Simulation summary

crystal, space group, case, functional, DOS within ~0.2 eV of EF [states/eV per atom], strain energy Es [meV per atom], ⟨σ∥⟩ (tension positive) [GPa]
nickel carbide, "R-3c, #167", (0001) in-plane biaxial strain of +2.4%, DFT (LDA), 0.620, 9.481, 6.759